First-principles data

## Ca2Sc3N4 (R-3m), spin-orbit: if heavy
r2SCAN results
electrical resistivity of a square nanowire 8 nm wide at 300 K (r2SCAN, with any SOC correction): 31.5 μΩ cm

## trigonal YCuZnAs2 (P3m1)
r2SCAN results
ΔHf: -0.8 eV per atom

## tetragonal MoTc2Si(001) surface (P4/mmm)
PBEsol results
surface energy per unit area: 2.6 J/m2

## hexagonal Mg2BN2Cl (P63/mmc)
HSE06 results
ΔHf: -1.2 eV per atom

## orthorhombic BaCu2O4 (Cmmm)
r2SCAN+rVV10 results
net magnetization: 0.0 μ_B/atom

## orthorhombic KNa8V3O3S9 (Cmc21)
r2SCAN, harmonic results
lowest optical phonon frequency ω_opt(Γ) in r2SCAN (< 0 if imaginary): 25 cm^-1
r2SCAN maximum zone-center phonon frequency without the nonanalytic correction: 920 cm^-1
lowest phonon frequency at cell-doubling wave vectors from r2SCAN (negative values denote imaginary modes): 21 cm^-1
r²SCAN minimum phonon frequency (negative if imaginary, otherwise set to 0): 0 cm^-1
highest frequency in the r²SCAN phonon dispersion: 920 cm^-1
phonon DOS centroid (r2SCAN): 230 cm^-1

## Si2O3 (P-62c), (20-21) surface
r2SCAN results
remark: may be polar
surface energy per unit area: 1.5 J/m2

## cubic CrCo20Sn2B6 (Fm-3m)
r2SCAN results
maximum magnetic moment on an individual atom: 3.02 Bohr magnetons
net magnetization: 0.77 T
abs(P(EF)): 48 %
energy change from FM to the most stable non-FM ordering: -9.9 meV per magnetic atom

## rhombohedral Be3Al9C3N7 (R3m)
DD-r2SCANH results
theoretical band gap: 2.6 eV

## orthorhombic Tl2GeTe3 (Pnma)
HSEsol results
theoretical band gap: 0.7 eV

## CuMg2Se6 (P21/c)
r2SCAN+rVV10 results
calculated density: 5.06 g/cm3
decomposition energy (negative if stable): 52 meV atom⁻¹
cohesive energy Ec: 3.33 eV per atom
N(EF): 0.37 per eV per atom

## rhombohedral MgNbO3 (R-3)
r2SCAN results
V/N: 11 Å³/atom